First-principles data

* Sr2AlTe4 (P21/m): r2SCAN+rVV10 Al 3p orbital occupancy per atom 2.0, Te 5s orbital occupancy per atom 1.8, Te 5s-band center vs. EF (occupied states) -11.14 eV, Te 5p orbital occupancy per atom 4.8, Te 5p-band center vs. EF (occupied states) -2.55 eV
* Ag2MnSnS4 (Pmn21): r²SCAN average net Bader charge per Ag atom 0.44 e, average net Bader charge per Mn atom 1.23 e, average net Bader charge per Sn atom 1.59 e, average net Bader charge per S atom -0.93 e
* YCu2Zn5 (#71): r²SCAN free-carrier plasma energy without interband screening 6.57 eV, smallest principal Drude plasma energy ħω_p 5.72 eV, lowest plasmon frequency 12.40 eV, quasi-static Q_LSPR (−ε1/ε2) at 633 nm 1.4, αs (opaque sample) 25 %, visible transmittance T_vis at a film thickness of 10 nm 35 %
* Ca2NiCu (#11): r²SCAN plasma energy ħω_p 3.79 eV, rms Fermi velocity ⟨v_F²⟩^(1/2) 5.53 ×10⁵ m/s, electrical resistivity times electron MFP 19.9 ×10⁻¹⁶ Ω m², ωp,min 2.60 eV, ħω_p (max) 4.88 eV, ρλ product along the best axis 11.9 ×10⁻¹⁶ Ω m²
* Ta12W (#166): r²SCAN Bader volume averaged over Ta sites 18.2 Å3, Bader volume averaged over W sites 21.5 Å3
* C12H8AgN3O3S (#2): r2SCAN+rVV10 dE_g/dP -194 meV/GPa, calculated dE_g/d ln V 3.03 eV, calculated change in the smallest direct energy gap per unit volumetric strain 2.68 eV, hydrostatic bulk modulus 15.6 GPa
* AuSnAs2 (#12): r²SCAN interband contribution to ε2 at 3 eV 18, interband contribution to ε2 at 5 eV 6.9
* RbYS4 (#125): r²SCAN ΔE(VB1–VB2) 0.74 eV